{"formula": "perovskite CaCrO3", "case": "(001) surface, thickness t = 10.5 Å", "xc": "DFT (r2SCAN)", "remark": "not the ground state", "γ_surf [J m⁻²]": 1.17}
{"formula": "cobalt platinum germanide CoPt2Ge4", "sg": "C2/m", "case": "(110) surface, thickness t = 9.5 Å", "xc": "r²SCAN+rVV10", "γ_surf [J m⁻²]": 1.49}
{"formula": "barium thorium antimonide BaThSb2", "sg": "R-3m", "case": "(10-10) surface, thickness t = 9.3 Å", "xc": "MACE-MPA-0 (machine-learned potential)", "remark": "doubtful: the cells may differ in a second way, such as a distortion that only some of them made, so their differences needn't come from the stated change", "γ_surf [J m⁻²]": 0.95}
{"formula": "intermetallic Hf2Co4Ga3", "sg": "C2/m", "case": "(010) surface, thickness t = 8.6 Å", "xc": "DFT (PBEsol)", "γ_surf [J m⁻²]": 1.75}
{"formula": "niobium chromium phosphide NbCrP", "sg": "P-62m", "case": "(10-10) surface, thickness t = 11.0 Å", "xc": "MACE-MPA-0 (machine-learned potential)", "γ_surf [J m⁻²]": 2.11}
{"formula": "Ti5TaCo4", "sg": "P4/mmm", "case": "(110) surface, 6.3 Å film", "xc": "EAM (force field)", "γ_surf [J m⁻²]": 1.68}
{"formula": "MgAgZn2", "sg": "I-4m2", "case": "(100) surface, 8.2 Å film", "xc": "r²SCAN+D3(BJ)", "γ_surf [J m⁻²]": 1.27}
{"formula": "intermetallic Pd2NiAu", "sg": "R-3m", "case": "(11-20) surface, thickness t = 8.3 Å", "xc": "HSE12s", "remark": "doubtful: it includes the strain energy of another functional's geometry", "γ_surf [J m⁻²]": 1.42}
{"formula": "hafnium tantalum molybdenum silicide Hf2TaMoSi2", "sg": "Pmc2_1", "case": "(010) surface, thickness t = 16.5 Å", "xc": "vdW-DF-cx", "remark": "doubtful: it includes the strain energy of another functional's geometry", "γ_surf [J m⁻²]": 3.00}
{"formula": "intermetallic MgIr4", "sg": "I4/m", "case": "(110) surface, thickness t = 8.6 Å", "xc": "PET-MAD-S 1.6 (machine-learned potential)", "γ_surf [J m⁻²]": 2.99}
{"formula": "intermetallic Cu8Sn", "sg": "I4/mmm", "case": "(110) surface, thickness t = 11.0 Å", "xc": "r²SCAN+D3(BJ)", "γ_surf [J m⁻²]": 2.34}
{"formula": "intermetallic CoPt3", "sg": "I4/mmm", "case": "(100) surface, thickness t = 7.6 Å", "xc": "MACE-MPA-0 (machine-learned potential)", "γ_surf [J m⁻²]": 2.05}
{"formula": "V2TiMoO8", "sg": "Immm", "case": "(001) surface, 9.8 Å film", "xc": "hybrid DFT (HSE06)", "remark": "doubtful: it includes the strain energy of another functional's geometry", "γ_surf [J m⁻²]": 0.37}
{"formula": "vanadium gallium carbide V2GaC", "sg": "R3m", "case": "(11-20) surface, thickness t = 7.2 Å", "xc": "MACE-MPA-0 (machine-learned potential)", "γ_surf [J m⁻²]": 2.57}
{"formula": "AgCuIn2S4", "sg": "I-42m", "case": "(100) surface, 5.6 Å film", "xc": "PET-OMat-S (machine-learned potential)", "γ_surf [J m⁻²]": 0.45}
{"formula": "Co5Ni2", "sg": "C2/m", "case": "(001) surface, 16.2 Å film", "xc": "EAM (force field)", "γ_surf [J m⁻²]": 3.12}
{"formula": "intermetallic LaZr8", "sg": "I4/mmm", "case": "(001) surface, thickness t = 4.5 Å", "xc": "hybrid DFT (HSE06)", "remark": "doubtful: it includes the strain energy of another functional's geometry", "γ_surf [J m⁻²]": 1.13}
{"formula": "scandium tantalum niobium germanide Sc2TaNbGe2", "sg": "P-4m2", "case": "(001) surface, thickness t = 7.4 Å", "xc": "vdW-DF-C09", "remark": "doubtful: it includes the strain energy of another functional's geometry", "γ_surf [J m⁻²]": 1.42}
{"formula": "copper hafnium phosphide CuHfP2", "sg": "P4/nmm", "case": "(100) surface, thickness t = 10.6 Å", "xc": "SevenNet-l3i5 (machine-learned potential)", "γ_surf [J m⁻²]": 1.41}
{"formula": "barium yttrium oxide Ba2Y2O5", "sg": "C2/m", "case": "(010) surface, thickness t = 4.3 Å", "xc": "DFT (LDA)", "remark": "doubtful: it includes the strain energy of another functional's geometry", "γ_surf [J m⁻²]": 0.77}
{"formula": "silver bromide AgBr3", "sg": "R-3m", "case": "(11-20) surface, thickness t = 6.3 Å", "xc": "DFT (PBEsol)", "γ_surf [J m⁻²]": 0.11}
{"formula": "intermetallic MgNiSn2", "sg": "Cmmm", "case": "(100) surface, thickness t = 9.2 Å", "xc": "r²SCAN+rVV10", "remark": "doubtful: it includes the strain energy of another functional's geometry", "γ_surf [J m⁻²]": 1.01}
{"formula": "Na3Sr2CaSb2Bi", "sg": "Amm2", "case": "(010) surface, thickness t = 7.0 Å", "xc": "hybrid DFT (HSE06)", "remark": "doubtful: it includes the strain energy of another functional's geometry", "γ_surf [J m⁻²]": 0.65}
{"formula": "indium gallium aluminum antimonide InGaAl3Sb5", "sg": "Cm", "case": "(010) surface, thickness t = 6.6 Å", "xc": "PET-OMat-S+D3(BJ) (machine-learned potential)", "γ_surf [J m⁻²]": 0.69}